Computed values

r²SCAN+rVV10 run on a single Mo adatom on Ta(110) with Mg in a quarter of its top layer (remark: this method missed its lab check on metal adatoms; the adatom is metastable, as it's lower once it enters or rearranges the surface; the added element's arrangement is assumed) finished: adatom binding energy relative to the free atom (negative = bound) = -4.633 eV
r²SCAN+rVV10 run on tetragonal (P42/nmc) ZrO2 with Lu on 6.25% of the cation sites and compensating vacancies on 1.56% of the O sites, clamped to the polar phase's (001) plane at 0% biaxial strain, in its own lowest orientation, one quasi-random Zr30Lu2O63 cell finished: mean Z* of Lu = 3.95 e, mean Z* of Zr = 5.39 e, mean Z* of O = -2.69 e
GGA-PBEsol run on Mg at the bcc Mo Σ13 (431)[-111] symmetric tilt boundary, solute coverage of one atom per 1.01 nm² (remark: only its sign in r2SCAN was checked against measurements) finished: solute-induced change in the work of separation per solute atom in the Rice-Wang model, lowest-energy site on either fracture surface (negative = embrittling) = -1.47 eV
HSE06 + one-dimensional multiphonon theory run on α-quartz SiO2 [P3221, #154], defect pair of H at an interstitial site and substitutional Hf on the Si site, total magnetization (μB): 1 for q = 0, 0 for q = -1, metastable minimum for q = -1 (remark: one charge is never the lowest (negative U); one vibration describes it poorly; such values missed their lab check badly, and real capture can be far faster) finished: electron capture cross-section σn at 300 K via direct multiphonon emission, defect charge q = 0 before capture = 2.2e-17 cm², electron capture cross-section σn at 150 K via direct multiphonon emission, defect charge q = 0 before capture = 1.1e-17 cm², electron capture cross-section σn at 450 K via direct multiphonon emission, defect charge q = 0 before capture = 4.8e-17 cm², electron trapping coefficient at 300 K via direct multiphonon emission, trap charge state 0 prior to capture = 3.7e-10 cm³/s, activation energy of the electron capture cross-section near 300 K, charge state 0 = 0.04 eV
HSE06 on r²SCAN geometries run on low-density a-InGaZnO4 (ρ = 5.24 g/cm³), In atom (bonded to 5 O; 3.61 Å from the defect) at an O vacancy holding one H (charge -1; as H on metal; the missing O was bonded to 1 In, 1 Ga and 1 Zn; nearest metals Ga at 1.7 Å, Zn at 1.9 Å, Zn at 2.9 Å, In at 3.2 Å and In at 3.6 Å) (remark: such values missed their lab check, which had only other elements; a learned potential made the glass; it may ionize in a larger cell; metals trap two of the electrons, and in HSE06 such forms are almost never as stable as charge +1) finished: C_Q (e²qQ/h) of ¹¹⁵In = 243 MHz
ωB97M-V/SMD//B3LYP-D4 run on In–P oxidation reaction between HO2⁻ and the In(OH)2(H2O)–PH2 molecular cluster model of InP in aqueous solution, 3 extra explicit H2O, [etchant] = 1 M, multistep oxidation pathway (remark: this method missed its lab check; B3LYP-D4 and ωB97M-V disagree, so the saddle may be misplaced; probably too high, as this functional overestimates saddles with a long O-O bond; the metal has fewer neighbors than in many solids, so may react far more easily than its film; the metal may hold too few waters; ωB97M-V's barriers on metals are below measured ones) finished: maximum Gibbs energy rise from the reactants or any minimum to a later transition state at 25 °C = 115.3 kJ/mol, log10 k (Eyring, per bond, k in s⁻¹, 25 °C, 1 M etchant) = -7.4
optB88-vdW//r²SCAN+rVV10 run on amorphous HfO2 surface with an OH density of 6.7 nm⁻², reaction SiMe2(tBu)(NMe2) → SiMe2(tBu)* + NMe2* (with further changes of bonds; SiMe2(tBu)(NMe2) = (tert-butyl)(dimethylamino)dimethylsilane), simulation cell cross-section 1.19 nm² (remark: r2SCAN+rVV10 missed its lab check on barriers; a lower path may exist; one patch of a glass that a learned potential made) finished: ΔE‡ (from the adsorbed state) = 2.05 eV, ETS relative to the separated reactants = 0.78 eV
HSE06 on r²SCAN+rVV10 geometries run on monoclinic (P21/c) HfO2 with Y on 6.25% of the cation sites and Nb on 6.25% of the cation sites, stress-free, one quasi-random Hf28Y2Nb2O64 cell (remark: not checked against measurements) finished: energy difference from the polar Pca2_1 phase, E − E(Pca2_1) = -61.0 meV per formula unit